Computed values

When TiPt8 (I4/mmm) is calculated with r²SCAN, the average DOS within approximately ±0.2 eV of the Fermi level is 0.888 states/eV per atom.